Simulation summary

With GGA-PBE, we obtain for the (110) surface of WGeSi (space group I4mm) (4.6 Å film) a specific surface energy of 1.87 J m-2.
With PET-OMat-S (machine-learned potential), we obtain for rhombohedral Ti₃HfCN₃(11-20) surface (space group R3m) (7.7-Å-thick slab) a specific surface energy of 2.70 J m-2.
With GGA-PBE, we obtain for rhombohedral ordered ZrPtGe₀.₅Si₀.₅(11-20) surface (space group R3m) (4.4-Å-thick slab) a specific surface energy of 1.77 J m-2.
Calculations on orthorhombic ordered PtGe₀.₅Si₀.₅(010) surface (space group Pmc2₁) (6.0-Å-thick slab) with PET-MAD-S 1.6 (machine-learned potential) yield a specific surface energy of 1.72 J m-2.